Computed values

| compound | space group | system | theory | remark | result |
|---|---|---|---|---|---|
| hexagonal WAu5 | P-62m, hexagonal | biaxially strained by +2.4% in the (0001) plane, cell otherwise fixed | PET-OMAD-S (machine-learned potential) | - | energy relative to the unstrained structure 24.43 meV atom⁻¹; mean biaxial stress (tension positive) 9.071 GPa |
| tetragonal Hf2Ir2Co2GaAl | P-4m2, tetragonal | biaxially strained by -2.4% in the (001) plane, cell otherwise fixed | GGA-PBEsol | doubtful | energy relative to the unstrained structure 24.99 meV atom⁻¹ |
| tetragonal SrTa2O6 | P4/mmm, tetragonal | biaxially strained by +2% in the (001) plane, cell otherwise fixed | PET-OMAD-S (machine-learned potential) | - | energy relative to the unstrained structure 15.79 meV atom⁻¹; mean biaxial stress (tension positive) 8.846 GPa |
| WC-type WN | - | +4.5% shear deformation between [0001] and [1-100] | CHGNet 0.3.0 (machine-learned potential) | - | energy relative to the unstrained structure 4.584 meV atom⁻¹; σ_shear 2.696 GPa |
| gray As | R-3m, rhombohedral | under uniaxial strain of +3% in the [11-20] direction | LDA | - | energy relative to the unstrained structure 6.644 meV atom⁻¹; uniaxial stress (+ tensile, − compressive) 3.465 GPa |
| InAl3SbAs3 | P3m1 | -2% biaxial strain in the (0001) plane | PET-MAD-S 1.6 (machine-learned potential) | - | energy relative to the unstrained structure 8.902 meV atom⁻¹; mean biaxial stress (tension positive) -2.838 GPa |
| BTe3O3F15 | P63/m | +3% biaxial strain in the (0001) plane | r²SCAN+D3(BJ) | - | energy relative to the unstrained structure 2.951 meV atom⁻¹; mean biaxial stress (tension positive) 0.962 GPa |
| orthorhombic ScTe2 | Immm, orthorhombic | under uniaxial strain of +1.5% in the [010] direction | SevenNet-l3i5 (machine-learned potential) | - | energy relative to the unstrained structure 1.996 meV atom⁻¹; uniaxial stress (+ tensile, − compressive) 1.515 GPa |
| ordered Hf0.75Ti0.25S2 | - | 2D slab, +1.5% in-plane biaxial strain | r²SCAN | - | energy relative to the unstrained structure 5.259 meV atom⁻¹; average in-plane stress σ2D (+ tensile, − compressive) 1.458 N/m |
| tetragonal Ti3Pd5 | P4/mmm, tetragonal | +2.4% [100] uniaxial strain, lateral dimensions fixed | EAM (force field) | - | energy relative to the unstrained structure 4.425 meV atom⁻¹; uniaxial stress (+ tensile, − compressive) 3.560 GPa |
| elpasolite Cs2NaScCl6 | - | under biaxial strain of +1% in the (001) plane | mBEEF | - | energy relative to the unstrained structure 0.456 meV atom⁻¹; mean biaxial stress (tension positive) 0.412 GPa |
| triclinic YBrClI | P-1, triclinic | under uniaxial strain of -1% in the [010] direction | MACE-MPA-0+D3(BJ) (machine-learned potential) | - | energy relative to the unstrained structure 0.479 meV atom⁻¹; uniaxial stress (+ tensile, − compressive) -0.495 GPa |
| monoclinic CoNiGeSi | Pm, monoclinic | under biaxial strain of +0.5% in the (001) plane | MACE-MPA-0 (machine-learned potential) | - | energy relative to the unstrained structure 0.458 meV atom⁻¹; mean biaxial stress (tension positive) 1.168 GPa |
| cubic Cd3In | Pm-3m, cubic | biaxially strained by +2.4% in the (001) plane, cell otherwise fixed | SevenNet-l3i5 (machine-learned potential) | - | energy relative to the unstrained structure 5.534 meV atom⁻¹; mean biaxial stress (tension positive) 1.421 GPa |
| HfZr2Mg3 | I4/mmm | -3% biaxial strain in the (110) plane, other dimensions held | PET-OMAD-S (machine-learned potential) | - | energy relative to the unstrained structure 18.83 meV atom⁻¹; mean biaxial stress (tension positive) -5.154 GPa |
| Ca2V3O8 | C2/m | +1.5% biaxial strain in the (001) plane, other dimensions held | SevenNet-l3i5 (machine-learned potential) | - | energy relative to the unstrained structure 4.045 meV atom⁻¹; mean biaxial stress (tension positive) 3.343 GPa |
| scheelite-type CaMoO4 | I41/a, tetragonal | under biaxial strain of +2% in the (001) plane | LDA | - | energy relative to the unstrained structure 5.806 meV atom⁻¹; mean biaxial stress (tension positive) 3.618 GPa |
| trigonal In2Ga2PSb3 | P3m1, trigonal | biaxially strained by -2.4% in the (0001) plane, cell otherwise fixed | SevenNet-0 (machine-learned potential) | - | energy relative to the unstrained structure 9.564 meV atom⁻¹; mean biaxial stress (tension positive) -2.208 GPa |
| C2I4O2Pt2 | C2/c | +1.6% biaxial strain in the (010) plane | r²SCAN+D3(BJ) | - | energy relative to the unstrained structure 0.540 meV atom⁻¹; mean biaxial stress (tension positive) 0.183 GPa |
| orthorhombic Zr4In2AlGa | Cmmm, orthorhombic | under biaxial strain of -2% in the (001) plane | PET-OMat-S (machine-learned potential) | - | energy relative to the unstrained structure 8.271 meV atom⁻¹; mean biaxial stress (tension positive) -3.243 GPa |
| tetragonal La2Ni4ZnGa3 | P-4m2, tetragonal | under uniaxial strain of +2.4% in the [110] direction | r²SCAN | doubtful | energy relative to the unstrained structure -0.286 meV atom⁻¹ |
| B2 PdAl | Pm-3m, cubic | under biaxial strain of -0.8% in the (001) plane | LDA | doubtful: the k-mesh, or the interpolation on it, may be too coarse | energy relative to the unstrained structure 0.083 meV atom⁻¹; mean biaxial stress (tension positive) -0.614 GPa |
| hexagonal AgHF2 | P63/mmc, hexagonal | under biaxial strain of +2.4% in the (0001) plane | r²SCAN | - | energy relative to the unstrained structure 0.958 meV atom⁻¹; mean biaxial stress (tension positive) 0.494 GPa |
| In2O3 | C2/m | -3% biaxial strain in the (001) plane | r²SCAN | - | energy relative to the unstrained structure 22.07 meV atom⁻¹; mean biaxial stress (tension positive) -9.729 GPa |
| 4H-Ag | - | under uniaxial strain of -1% in the [0001] direction | MACE-MPA-0 (machine-learned potential) | - | energy relative to the unstrained structure 0.625 meV atom⁻¹; uniaxial stress (+ tensile, − compressive) -1.117 GPa |
| rhombohedral Hf5C4O | R-3m, rhombohedral | -3% [11-20] uniaxial strain, lateral dimensions fixed | r²SCAN | doubtful | energy relative to the unstrained structure 17.62 meV atom⁻¹ |
| rhombohedral Ag3Mn3VS8 | R-3m, rhombohedral | under biaxial strain of +0.75% in the (0001) plane | SevenNet-l3i5 (machine-learned potential) | - | energy relative to the unstrained structure 0.582 meV atom⁻¹; mean biaxial stress (tension positive) 0.667 GPa |
| rhombohedral VMn2GaO6 | R3, rhombohedral | under biaxial strain of -1.6% in the (0001) plane | MACE-MPA-0 (machine-learned potential) | - | energy relative to the unstrained structure 5.255 meV atom⁻¹; mean biaxial stress (tension positive) -4.957 GPa |
| monoclinic InGa3Al4N2P6 | Cm, monoclinic | +1.2% shear deformation between [100] and [010] | GGA-PBEsol | - | energy relative to the unstrained structure 0.287 meV atom⁻¹; σ_shear 0.413 GPa |
| Rh2O3(II)-type Fe2O3 | - | under biaxial strain of -2.25% in the (100) plane | SevenNet-0 (machine-learned potential) | - | energy relative to the unstrained structure 7.062 meV atom⁻¹; mean biaxial stress (tension positive) -4.792 GPa |
| monoclinic CdHgZn2Te4 | Cm, monoclinic | under biaxial strain of -0.5% in the (001) plane | GGA-PBEsol | - | energy relative to the unstrained structure 0.451 meV atom⁻¹; mean biaxial stress (tension positive) -0.335 GPa |
| orthorhombic Fe2Pt2Ni3 | Cmmm, orthorhombic | under uniaxial strain of +1% in the [100] direction | EAM (force field) | - | energy relative to the unstrained structure 0.637 meV atom⁻¹; uniaxial stress (+ tensile, − compressive) 1.752 GPa |